DFT results

wurtzite AlN, Al-site Au, charge 0, spin 1, about C1 symmetry, nucleus: N with 3 Al at 1.87 to 1.88 Å and 1 Au at 2.17 Å, 2.17 Å from the atom with the most spin
functional: DD-PBE0 on HSE06 geometries
¹⁴N isotropic hyperfine coupling constant: 11.4 MHz
¹⁴N anisotropic hyperfine constant b (A∥ = a + 2b): 8.81 MHz
¹⁴N nuclear quadrupole coupling constant: 3.84 MHz
integrated spin magnetization in the atom's Voronoi volume: 0.367 electrons

α-GaN, N-site F complexed with Ga-site Li, charge +1, spin 1/2, about Cs symmetry, nucleus: N with 3 Ga at 1.94 to 1.95 Å and 1 Li at 2.37 Å, with the most spin
functional: DFT-HSE06
¹⁴N isotropic hyperfine coupling constant: 27.5 MHz
¹⁴N anisotropic hyperfine constant b (A∥ = a + 2b): 35.8 MHz
¹⁴N nuclear quadrupole coupling constant: 4.38 MHz
asymmetry parameter η: 0.04
integrated spin magnetization in the atom's Voronoi volume: 0.772 electrons
PAW-sphere s spin population of the atom: 0.020 electrons

h-BN [P63/mmc], Si on B's site next to a vacancy of B, at the measured lattice, charge -3, spin 1/2, about C1 symmetry, nucleus: N with 2 B at 1.44 to 1.57 Å and 1 Si at 1.69 Å, part of the defect, 1.69 Å from the atom with the most spin
functional: PBEsol on HSE06 geometries
¹⁴N isotropic hyperfine coupling constant: 22.8 MHz
¹⁴N anisotropic hyperfine constant b (A∥ = a + 2b): 4.22 MHz
¹⁴N nuclear quadrupole coupling constant: -3.06 MHz
integrated spin magnetization in the atom's Voronoi volume: 0.077 electrons